Simulation summary

HfRhPt (Imm2)
functional: DFT-PBEsol
volume: 16.2 Å³/atom